Ba2SiSe4 [#11], Se_{i}, growth conditions most conducive to defect formation | r2SCAN+rVV10 with HSE06 band edges | E_f(q = +2, E_F = E_VBM) 0.31 eV | E_f(q = +1, E_F = E_VBM) 0.57 eV | E_f(q = 0, E_F = E_VBM) 1.07 eV | E_f(q = -1, E_F = E_VBM) 3.57 eV | E_f(q = -2, E_F = E_VBM) 5.79 eV
Ti5Si3B [#193], (10-10) surface, top layer Si, then Ti | r2SCAN meta-GGA | surface formation energy 2.08 J/m2
ZnBeTe2 [#31], Al_{Zn}, growth conditions most conducive to defect formation | r2SCAN+rVV10 with HSE06 band edges | formation energy with the Fermi level at midgap 0.64 eV
LaIrSi [#198], isolated V solute atom | r2SCAN meta-GGA (remark: it replaces Si; with a chemical potential of -1.7 eV for the replaced atom) | solution enthalpy referenced to the pure solute element 0.89 eV